HSEsol gives a neutral Ti vacancy in rhombohedral Cr$_{2}$Ti$_{2}$C$_{3}$N [R-3m, no. 166] (32-atom cell) a total spin moment per cell of 14.22 Bohr magnetons and a largest single-site spin moment (m$_{max}$) of 2.150 Bohr magnetons.
r2SCAN gives Zn replacing Ti in trigonal TiSi$_{2}$ [P3$_{2}$12, no. 153] (1 in 9) (remark: doubtful: the average over energy may be far from the value at the Fermi level itself, and can even change the other way) a density of electronic states g(E) within roughly 0.4 eV on either side of the Fermi level of 0.362 states/eV per atom.
PBEsol predicts that Cu replacing Ag in tetragonal AgLa$_{5}$Mg$_{4}$ [P4/mmm, no. 123] (1 in 4) has a density of electronic states g(E) within roughly 0.4 eV on either side of the Fermi level of 1.016 states/eV per atom.
PBEsol gives As replacing P (site 4 of 4) in triclinic RuSi$_{4}$P$_{4}$ [P1, no. 1] (1 in 24) (remark: doubtful: the cell isn't fully relaxed) a substitution energy of 0.5 eV.
PBEsol predicts that the (311) surface plane of Cu3Au-type Ni$_{3}$Pt (4.3 Å film) has a work function of 5.3 eV.
HSE06 predicts that the (010) surface plane of orthorhombic NbAlO$_{4}$ [P2$_{1}$2$_{1}$2, no. 18] (9.9 Å film) has a calculated band gap of 4.0 eV.
LDA gives the (110) surface plane of cubic SnTe$_{2}$ [Pa-3, no. 205] (7.9 Å film) (remark: doubtful: the cells may differ in a second way, such as a distortion that only some of them made, so their differences needn't come from the stated change) an electron affinity (EA) of 4.4 eV.
PBEsol predicts that a neutral Sc antisite on the Hf site in trigonal Hf$_{3}$ScN$_{2}$ [P-3m1, no. 164] (36-atom cell, from the pure elements) has a formation energy E$_{f}$ of 0.0 eV.
PBEsol gives a (010)-cut slab of TaHf$_{5}$C$_{6}$ (about 15 Å thick ({110} on the underlying cubic axes)) a work function of 3.5 eV.
DD-RSH-CAM predicts that Te4O9 [R-3] has a calculated max. energy gap near E$_{F}$ of 4.284 eV and a calculated energy separation between the highest filled and lowest empty states of 4.284 eV.
MACE-MPA-0 (machine-learned potential) gives tetragonal Ni$_{3}$Pt$_{2}$Fe$_{3}$Mn$_{2}$ [P4mm, no. 99] (remark: not the ground state) a bulk modulus B$_{0}$ of 169 GPa.
r2SCAN+SOC gives triclinic HgRb [P-1, no. 2] a density of electronic states g(E) within roughly 0.4 eV on either side of the Fermi level of 0.561 states/eV per atom.
r2SCAN predicts that a neutral Zr antisite on the Si site (site 4 of 4) in monoclinic NbZr$_{3}$Si$_{4}$C$_{8}$ [Pm, no. 6] (32-atom cell, from the pure elements) has a formation energy E$_{f}$ of -0.1 eV.
r2SCAN gives the (10-10) surface of VAl5 [P6322] (8.4 Å film) a magnetization M of 0.3 μ_B/atom.
MACE-MPA-0 (machine-learned potential) predicts that a neutral Ge vacancy (site 1 of 3) in Sr2PtZn3Ge4 [P-4m2] (30-atom cell, from the pure elements) has a formation energy E$_{f}$ of 0.5 eV.
r2SCAN predicts that a neutral Mg vacancy in tetragonal Al$_{2}$HfMg [P4/mmm, no. 123] (32-atom cell, from the pure elements) (remark: doubtful) has a formation energy E$_{f}$ of 1.3 eV.